orthorhombic Sc<sub>2</sub>ZrNiCu<sub>2</sub>Ga<sub>3</sub> in #44 / HSE06 hybrid DFT (remark: doubtful: it includes the strain energy of another functional's geometry) / heat of formation -0.59 eV/atom
Na6SnS4 in P63mc / r2SCAN meta-GGA / D<sub>calc</sub> 2.357 g/cm³ / average nearest-neighbour interatomic distance 2.717 angstrom / lattice parameter along the a axis 9.462 angstrom / cell parameter along the c axis 6.994 angstrom / average distance from the Sn site to its 4 nearest neighbors 2.717 angstrom
ZnHfO3 in I4/mcm / HSE06 hybrid DFT / calculated minimum direct energy gap 2.157 eV
orthorhombic HgVS<sub>2</sub> in #26, spin-polarized, FM / optB86b-vdW / net magnetic moment μ 0.14 μB/atom